Simulation summary

r2SCAN-D4//ωB97X-D3(BJ) gives the gas-phase dissociation Mn(MeCp) → Mn + MeCp (remark: not checked against measurements) a dissociation energy at 0 K of 2.74 eV.